Calculated properties

At the level of a mean-field microkinetic model on optB88-vdW//rev-vdW-DF2 (worse than guessing on published processes), thermal ALD W on W(110), pulse sequence WCl6 → NH3 → H2 (doses: 10 Pa for 2 s then 100 Pa for 10 s then 100 Pa for 10 s, with 5 s purges) (remark: this model missed its lab check; depends on steps whose barriers are unknown; saturation is unsure, as dense layers rebuild the surface) shows a lower limit of the ALD temperature window (scanned from 50 to 400 °C) of 375 °C and a highest temperature of the ALD window, scanned from 50 to 400 °C of 400 °C.

According to a mean-field microkinetic model on optB88-vdW//rev-vdW-DF2 (worse than guessing on published processes), thermal ALD of Ir on Ir(211) from Ir(C2H4)2(acac), then O3, then H2 (doses: 10 Pa for 2 s then 100 Pa for 10 s then 100 Pa for 10 s, with 5 s purges, acac: acetylacetonate) (remark: this model missed its lab check; every site acts as a step edge in the model; the model has no sink for the precursor's carbon, so any that stays limits growth) has a lower limit of the ALD temperature window (scanned from 50 to 400 °C) of 150 °C.

At the level of a mean-field microkinetic model on rev-vdW-DF2 (worse than guessing on published processes), Rh-on-Rh(211) thermal ALD, MeCpRh(CHD) pulse then H2O pulse (doses: 10 Pa for 2 s then 100 Pa for 10 s, with 5 s purges, chd: 1,3-cyclohexadiene) (remark: this model missed its lab check; every site acts as a step edge in the model; the precursor already loosens a ligand as it lands; the model has no sink for the precursor's carbon, so any that stays limits growth; rests on which adsorbates are assumed to crowd each other; the precursor may go on decomposing, so the real window may end far lower; the film may be impure; by-products leave only because the model's crowding weakens their binding; the window has gaps; near this end, growth that counts as self-limited may still rise with the dose) shows a lower limit of the ALD temperature window (scanned from 50 to 400 °C) of 225 °C.